Computed values

Task: estimate the GFN1-xTB (tight binding) result for Nb2 Re1 S8 W1 (Pmm2, #25) (57% unlike-species pairs, Pmm2 ordering) (remark: doubtful: it includes the strain energy of another functional's geometry).
Answer: energy relative to the Pmm2 order with 0% unlike pairs -91.00 meV/atom